DFT results

compound; space group; theory; magnetic moment [μB per atom]
SrCu2O2; Fmmm; r²SCAN; 0.00
LaOs2Al2B; P4/mmm; r²SCAN; 0.00
RbS3YZn; Cmcm; r²SCAN+rVV10; 0.00
Cu3RbSe2; P-3m1; HSE; 0.00
LuSi6Th2; P6/mmm; r²SCAN; 0.00
Ba2Li7Zn; I4/mmm; r²SCAN; 0.03
Br3I3LaNaSn; P3; r²SCAN+rVV10; 0.00
Li2MoAgB4; P-6m2; r²SCAN+rVV10; 0.00
Na2S3Sn; C2/m; r²SCAN+rVV10; 0.00
La2TeTl2; P63/mmc; r²SCAN+rVV10; 0.00
Lu2(CN2)Br4; C2/m; r²SCAN+D4; 0.00
Ca3LaN4Pd4; P4/mmm; r²SCAN+rVV10; 0.00
LiMnBr3; R-3; r²SCAN+U; 0.00
Na2TlInTe4; I-42m; r²SCAN+rVV10; 0.00
KNb2O5; I-4m2; GGA-PBEsol; 0.00
AgHLi3; P4/mmm; r²SCAN; 0.00
As2ThY; R-3m; r²SCAN; 0.00
Mg2Zn2Nb2O9; P-3c1; r²SCAN+rVV10; 0.00
Rb4Te; R-3m; rev-vdW-DF2; 0.00
GaSiSr; P-6m2; r²SCAN; 0.00
1T-RhTe2; -; r²SCAN+rVV10; 0.00
InS; I4/mmm; r²SCAN; 0.00
F3LiMg; Pnma; r²SCAN; 0.00
half-Heusler NiSbSc; F-43m; r²SCAN; 0.00
CdIK; P4/nmm; HSE; 0.00
I2Lu2Pb; P-3m1; optB86b-vdW; 0.00
O3Ti2; Immm; r²SCAN+rVV10; 0.00
inverse perovskite OPbSr3; -; r²SCAN; 0.00
Li5AgAs2; Pmmn; HSE; 0.00
AsC2Ti3; P63/mmc; r²SCAN; 0.00
CoF5Li3; P3; HSE; 0.11
WMoO4; P21; r²SCAN; 0.00